Crystal, Symmetry, System, Functional, Remark, Result
CuIn₂Te₄, No. 111, -, mBEEF, -, DOS within ~0.4 eV of EF 0.622 states/eV per atom
Pd4Cu5, I4/mmm, "(100) surface, 8.0 Å film", hybrid DFT (HSE06), -, DOS within ~0.2 eV of EF 0.324 states/eV per atom
Zn₃CdGe₄N₈, No. 1, -, evGW0@PBEsol, -, calculated E_gap 2.90 eV
InGa₂N₂As, No. 156, "Eu atom occupying an In lattice site (EuIn) (site 2 of 2), site fraction 1/8", DFT (PBEsol), doubtful, substitution energy E_sub -1.88 eV
CuPt-ordered In₂PAs, -, "Mg atom occupying an In lattice site (MgIn) (next to 3 As and 1 P), site fraction 1/14", DFT (r2SCAN), -, unit-cell edge length a 4.225 Å; lattice parameter c 20.90 Å; average nearest-neighbor distance at the 4-coordinate dopant site 2.563 Å; change in average atomic volume -0.573 %
lithium metaplumbate(010) surface, No. 15, 4.6-Å-thick slab, DFT (r2SCAN), -, calculated min. direct gap 1.519 eV
Mg₅SSe₄, No. 71, -, DFT (PBEsol), -, volume per atom 19.7 Å³ per atom
YZnSn, No. 194, "Lu atom occupying an Y lattice site (LuY) (next to 6 Zn), site fraction 1/12", mBEEF, -, DOS within ~0.4 eV of EF 0.180 states/eV per atom